Computed values

Cs3Mn4Fe2Sb6 (space group C2/m)
functional: r2SCAN meta-GGA
largest atom-resolved magnetic moment: 4.11 μB
ferromagnetic stabilization energy relative to the lowest competing magnetic order: -219.4 meV per magnetic atom

CaFeF6 (space group No. 9)
functional: r²SCAN+U
remark: the magnetic order is undecided
magnetization M: 0.50 Bohr magnetons per atom